We ran transition-state theory on r2SCAN+rVV10 on the reaction O-[C3H9Si]* + Mo(NtBu)2(NMe2)2 → O-Mo(NtBu)2(NMe2)* + [C3H9Si]NMe2 (Mo(NtBu)2(NMe2)2 = bis(tert-butylimido)bis(dimethylamido)molybdenum) at a full inhibitor layer of (dimethylamino)trimethylsilane (bound by SiMe3(NMe2) + H* → SiC3H9* + C2H7N; 2.8 per nm²) on amorphous SiO2 with 4.1 OH/nm² (in-plane cell area 1.45 nm², pressure of the gas 10 Pa) (remark: not checked against measurements; from a constrained structure, not a true saddle; one patch of a glass that a learned potential made; the slab has a lower form; with estimated vibrations) and found that its log10(net TOF / s⁻¹) at 150 °C, without competing reactions is -30.5, its log10(net TOF / s⁻¹) at 250 °C, without competing reactions is -26.2 and its log10(net TOF / s⁻¹) at 350 °C, without competing reactions is -23.3.

When the reaction O-H* + HfCp(NMe2)3 → O-Hf(C5H5)(NMe2)2* + HNMe2 (HfCp(NMe2)3 = (cyclopentadienyl)tris(dimethylamido)hafnium) at a full inhibitor layer of pivalic acid (bound by tBuCOOH + OH* → C5H9O2* + H2O; 3.3 per nm²) on amorphous HfO2 with 6.7 OH/nm² (in-plane cell area 1.19 nm², pressure of the gas 10 Pa) is calculated with transition-state theory on optB88-vdW//r2SCAN+rVV10 (remark: not checked against measurements; a surface atom is drawn up, over an unknown barrier; an unconfirmed saddle; one patch of a glass that a learned potential made; with estimated vibrations), the log10(net TOF / s⁻¹) at 150 °C, without competing reactions is -27.0, the log10(net TOF / s⁻¹) at 250 °C, without competing reactions is -23.2 and the log10(net TOF / s⁻¹) at 350 °C, without competing reactions is -20.7.

When the reaction [C4H10O3Si]H* + HfCl4 → [C4H10O3Si]HfCl3* + HCl at a full inhibitor layer of butyltrihydroxysilane (bound by Si(nBu)(OH)3 → SiC4H11O3* + ½ H2; 5.4 per nm²), less one molecule per cell, on clean W(110) surface (in-plane cell area 1.48 nm², pressure of the gas 10 Pa) is calculated with transition-state theory on r2SCAN+rVV10 (remark: not checked against measurements; from a constrained structure, not a true saddle; the reference layer relaxed to a lower form; the separated products may be too high; with estimated vibrations), the log10(net TOF / s⁻¹) at 150 °C, without competing reactions is -3.0, the log10(net TOF / s⁻¹) at 250 °C, without competing reactions is -2.7 and the log10(net TOF / s⁻¹) at 350 °C, without competing reactions is -2.4.

We ran transition-state theory on r2SCAN+rVV10 on the reaction N-H* + Ru(chd)(CO)3 → N-Ru(CO)3(chd·H)* (Ru(chd)(CO)3 = tricarbonyl(1,3-cyclohexadiene)ruthenium) on amorphous Si3N4, surface groups: 4.3 NH2/nm² + 4.3 NH/nm² (in-plane cell area 1.16 nm², pressure of the gas 10 Pa) (remark: this method missed its lab check on sticking probabilities; a lower path may exist; its edge-sharing tetrahedra may be unusually reactive; one patch of a glass that a learned potential made; the product can fall back, so it assumes a further step that takes 1 s; the slab has a lower form; with estimated vibrations) and found that its log10(net TOF / s⁻¹) at 150 °C, without competing reactions is -20.3, its log10(net TOF / s⁻¹) at 250 °C, without competing reactions is -19.0, its log10(net TOF / s⁻¹) at 350 °C, without competing reactions is -18.2 and its log10(net TOF / s⁻¹) at 450 °C, without competing reactions is -17.5.

When the reaction Ru(cymene)(chd) → Ru(cymene)* + chd* (Ru(cymene)(chd) = (1,3-cyclohexadiene)(p-cymene)ruthenium) at a full inhibitor layer of acetic acid (bound by AcOH → C2H3O2* + ½ H2; 7.6 per nm²) on clean Ru(0001) surface (in-plane cell area 1.57 nm², pressure of the gas 10 Pa) is calculated with transition-state theory on rev-vdW-DF2//r2SCAN+rVV10 (remark: not checked against measurements; a surface atom is drawn up, over an unknown barrier; from a constrained structure, not a true saddle; the final products' energy is unknown; the inhibitors move aside, over an unknown barrier; with estimated vibrations), the log10(net TOF / s⁻¹) at 150 °C, without competing reactions is -80.1, the log10(net TOF / s⁻¹) at 250 °C, without competing reactions is -65.3 and the log10(net TOF / s⁻¹) at 350 °C, without competing reactions is -55.3.